Calculated properties

We ran DD-PBE0 on HSE06 geometries on Zr at the Hf position paired with F at the O position in polar orthorhombic hafnium dioxide [Pca2_1] (charge 0, spin 1/2, on the O site with 3 Hf at a mean 2.10 Å, about C1 symmetry, nucleus: Hf with 7 O at 2.05 to 2.20 Å, 3.35 Å from the atom with the most spin) (remark: the electron may be partly the host's own) and found that its spin-up minus spin-down electron count in the atom's Voronoi cell is 0.036 electrons.